First-principles data

Zn(C2H5)(dmap) adsorbed on Ni(111), dmap: 1-dimethylamino-2-propoxide
functional: rev-vdW-DF2
closest Zn(ads)–Ni(surf) contact: 2.45 Å
closest O(ads)–Ni(surf) contact: 1.96 Å
Zn–C bond length in the adsorbate: 2.02 Å
r$_{max}$(C–C), adsorbate-internal bonds: 1.53 Å
C–O bond length in the adsorbate: 1.45 Å
Zn–N bond length in the adsorbate: 2.25 Å